Computed values

Pt₃Ga in P4/mbm, no. 127, r2SCAN-optimized geometry; hybrid DFT (HSE06); mean Fermi velocity 4.78 ×10⁵ m/s
interstitial O in amorphous In-Ga-O with an In/Ga atomic ratio of 1/5, site whose q = 0 optimized structure is a peroxide, cation distances 1.88 Å (Ga) and 2.13 Å (In) for one O, 1.96 and 1.98 Å (both Ga) for the other; hybrid DFT (HSE06) (remark: a learned potential made the glass; not checked against measurements, and a related check on crystals missed; one site in one model); transition level above valence band (0/-2) 1.90 eV
isolated neutral Sr–Au atom pair, lowest electronic state found, relative to the separated-atom limit; scalar-relativistic PBE0 (remark: not checked against measurements); interaction energy (1.4 Å apart) 42.33 eV; interaction energy (1.5 Å apart) 27.53 eV; interaction energy (1.6 Å apart) 17.74 eV; interaction energy (1.8 Å apart) 6.813 eV; interaction energy (2 Å apart) 1.776 eV; interaction energy (2.2 Å apart) -0.639 eV
amorphous In-Ga-Zn oxide (In:Ga:Zn = 4:1:1), In atom (bonded to 6 O; 2.90 Å from the defect) at an O vacancy holding one H (charge -1; as H on metal; the missing O was bonded to 2 In and 1 Ga; nearest metals In at 1.7 Å, In at 1.8 Å, In at 2.1 Å, In at 3.0 Å and In at 3.6 Å); DFT (r2SCAN) (remark: not checked against measurements; a learned potential made the glass; it may ionize in a larger cell; metals trap two of the electrons, and in HSE06 such forms are almost never as stable as charge +1; without the cell's charged background, about 0.2 eV higher per unit of positive charge; with the core hole its sign may differ); initial-state In 1s binding-energy shift (relative to its element's mean in the defect-free film) 0.52 eV; initial-state In 1s binding-energy shift (relative to the same atom without the defect) 0.17 eV
SiCl4 adsorbed on bare zinc-blende ZnS(110), molecular adsorption, coverage 0.82 nm⁻²; ωB97M-V//r2SCAN+rVV10 (remark: the same calculation in r2SCAN+rVV10 missed its lab check; at best metastable, as a reacted form is lower in r2SCAN+rVV10); adsorption energy (negative if bound) -0.63 eV
layer of Cl adatoms on the (111) surface of NiSi with mixed Ni-Si termination, in-plane cell area 1.16 nm²; optB88-vdW//rev-vdW-DF2 (remark: not checked against measurements); mean formation energy per adsorbate (0.9 per nm², against Cl2(g)) -2.45 eV; mean formation energy per adsorbate (3.5 per nm², against Cl2(g)) -2.32 eV; mean formation energy per adsorbate (5.2 per nm², against Cl2(g)) -2.19 eV; mean formation energy per adsorbate (6.9 per nm², against Cl2(g)) -2.05 eV; mean formation energy per adsorbate (8.6 per nm², against Cl2(g)) -1.88 eV; mean formation energy per adsorbate (10.4 per nm², against Cl2(g)) -1.73 eV
silicon vacancy close to the Si(110)/SiO₂ interface, 1.0 Å into Si from interface 1, site bonded to 1 O and 3 Si; TASK (remark: one site in one model; includes a wider rearrangement of the stack; the same calculation in HSE06 missed its lab check); effective correlation energy U (charge 0) 0.75 eV; effective correlation energy U (charge -1) 0.70 eV
α-cristobalite SiO₂(101) surface with 4.9 Si-CH₃ groups per nm², surface Si atom (bonded to 3 O, and to F of the adsorbate; 2.3 Å below the adsorbate-free surface's top heavy atom) beside reacted XeF2 (split into CH3FXe (with CH3 from the slab, with no bond to the surface) and F (on Si)), coverage 0.61 × 10¹⁴ cm⁻²; HSE06 ΔSCF on r2SCAN+rVV10 geometries (remark: its lab check passed, but had no case like this; other products may be lower); core-level Si 2p3/2 binding energy (from the vacuum level of the adsorbate-free surface, calibrated to one measured line) 108.20 eV; core-level Si 2p3/2 binding-energy shift (relative to the substrate's own line) 0.74 eV